Simulation summary

When RbAl(SO$_4$)$_2$ (#164) is calculated with r2SCAN, the nearest-neighbour S–O distance is 1.45 Å, the nearest-neighbour Al–O distance is 1.87 Å and the nearest-neighbour Rb–O distance is 3.03 Å.

We ran r2SCAN on FePSe (#14) and found that its nearest-neighbour Fe–P distance is 2.29 Å and its nearest-neighbour Fe–Se distance is 2.30 Å.

When Na2Ga2GeS6 (Fdd2) is calculated with r2SCAN, the nearest-neighbour Ge–S distance is 2.21 Å, the nearest-neighbour Ga–S distance is 2.25 Å and the nearest-neighbour Na–S distance is 2.81 Å.

We ran r2SCAN on Na$_3$BiO$_4$ (#13) and found that its nearest-neighbour Bi–O distance is 2.05 Å and its nearest-neighbour Na–O distance is 2.31 Å.

We ran r²SCAN+U on NaMnVO4 (Pnma) and found that its nearest-neighbour V–O distance is 1.69 Å, its nearest-neighbour Mn–O distance is 2.08 Å and its nearest-neighbour Na–O distance is 2.27 Å.

When PbIBr (#62) is calculated with r²SCAN+rVV10, the nearest-neighbour Pb–Br distance is 2.98 Å and the nearest-neighbour Pb–I distance is 3.21 Å.

When LuYO$_3$ (#194) is calculated with r2SCAN, the nearest-neighbour Lu–O distance is 2.11 Å and the nearest-neighbour Y–O distance is 2.33 Å.

When CsGeTaS$_5$ (#2) is calculated with r²SCAN+rVV10, the nearest-neighbour Ge–S distance is 2.19 Å, the nearest-neighbour Ta–S distance is 2.32 Å and the nearest-neighbour Cs–S distance is 3.51 Å.

We ran r²SCAN+U on Ba$_2$WF$_8$ (#12) and found that its nearest-neighbour W–F distance is 1.94 Å and its nearest-neighbour Ba–F distance is 2.57 Å.

We ran r2SCAN on double perovskite Ba$_2$LuRuO$_6$ and found that its nearest-neighbour Ru–O distance is 1.96 Å, its nearest-neighbour Lu–O distance is 2.18 Å and its nearest-neighbour Ba–O distance is 2.93 Å.

We ran r²SCAN+rVV10 on (O$_2$)PdF$_5$ (#1) and found that its O–O nearest-neighbor distance is 1.14 Å and its nearest-neighbour Pd–F distance is 1.89 Å.

When PtSi$_3$As$_2$ (#1) is calculated with r2SCAN, the nearest-neighbour Si–As distance is 2.34 Å, the nearest-neighbour Pt–Si distance is 2.35 Å and the Si–Si nearest-neighbor distance is 2.39 Å.

When Sr2Hf7O16 (R-3) is calculated with r2SCAN, the nearest-neighbour Hf–O distance is 2.03 Å and the nearest-neighbour Sr–O distance is 2.56 Å.

When Ca2Co3O8 (P-1) is calculated with r²SCAN+U, the nearest-neighbour Co–O distance is 1.79 Å and the nearest-neighbour Ca–O distance is 2.26 Å.

We ran r²SCAN+U on MgZnMoO4 (Imma) and found that its nearest-neighbour Zn–O distance is 1.97 Å, its nearest-neighbour Mo–O distance is 1.99 Å and its nearest-neighbour Mg–O distance is 2.08 Å.

When SrMgF$_4$ (#63) is calculated with r2SCAN, the nearest-neighbour Mg–F distance is 1.91 Å and the nearest-neighbour Sr–F distance is 2.47 Å.

We ran r2SCAN on AgBiCr$_4$O$_{14}$ (#79) and found that its nearest-neighbour Cr–O distance is 1.59 Å, its nearest-neighbour Bi–O distance is 2.38 Å and its nearest-neighbour Ag–O distance is 2.39 Å.

When TlLuSe$_2$ (#166) is calculated with r²SCAN+rVV10, the nearest-neighbour Lu–Se distance is 2.81 Å and the nearest-neighbour Tl–Se distance is 3.28 Å.

We ran r²SCAN+rVV10 on Tl$_4$O$_3$ (#11) and found that its nearest-neighbour Tl–O distance is 2.23 Å.

When HfZrGe2O8 (I-4m2) is calculated with r2SCAN, the nearest-neighbour Ge–O distance is 1.74 Å, the nearest-neighbour Hf–O distance is 2.12 Å and the nearest-neighbour Zr–O distance is 2.13 Å.

When Sr5Co2N4 (P4/ncc) is calculated with r2SCAN, the nearest-neighbour Co–N distance is 1.79 Å and the nearest-neighbour Sr–N distance is 2.56 Å.

When Lu$_2$Mo$_3$O$_{12}$ (#15) is calculated with r2SCAN, the nearest-neighbour Mo–O distance is 1.74 Å and the nearest-neighbour Lu–O distance is 2.26 Å.

We ran r²SCAN+rVV10 on Sb$_2$Se$_3$ (#167) and found that its nearest-neighbour Sb–Se distance is 2.78 Å.

When CdSe$_2$O$_5$ (#15) is calculated with r2SCAN, the nearest-neighbour Se–O distance is 1.66 Å and the nearest-neighbour Cd–O distance is 2.27 Å.

When YCI (#12) is calculated with r²SCAN+rVV10, the C–C nearest-neighbor distance is 1.32 Å, the nearest-neighbour Y–C distance is 2.34 Å and the nearest-neighbour Y–I distance is 3.09 Å.

We ran r²SCAN+rVV10 on CaY$_2$Te$_4$ (#10) and found that its nearest-neighbour Y–Te distance is 3.03 Å and its nearest-neighbour Ca–Te distance is 3.11 Å.

When Ruddlesden–Popper Li$_2$SrTa$_2$O$_7$ (#63) is calculated with r2SCAN, the nearest-neighbour Ta–O distance is 1.86 Å, the nearest-neighbour Li–O distance is 2.01 Å and the nearest-neighbour Sr–O distance is 2.53 Å.

When AgFeP$_2$O$_7$ (#14) is calculated with r²SCAN+U, the nearest-neighbour P–O distance is 1.50 Å, the nearest-neighbour Fe–O distance is 1.95 Å and the nearest-neighbour Ag–O distance is 2.37 Å.

When KYS$_2$ (#166) is calculated with r²SCAN+rVV10, the nearest-neighbour Y–S distance is 2.76 Å and the nearest-neighbour K–S distance is 3.16 Å.

We ran r2SCAN on LN-type ZnSnO$_3$ and found that its nearest-neighbour Zn–O distance is 1.99 Å and its nearest-neighbour Sn–O distance is 2.04 Å.

When IrZnSr2O6 (I4/m) is calculated with r2SCAN, the nearest-neighbour Ir–O distance is 1.93 Å, the nearest-neighbour Zn–O distance is 2.05 Å and the nearest-neighbour Sr–O distance is 2.58 Å.

We ran r²SCAN+rVV10 on Hg$_2$CdSe$_3$ (#9) and found that its nearest-neighbour Cd–Se distance is 2.64 Å and its nearest-neighbour Hg–Se distance is 2.66 Å.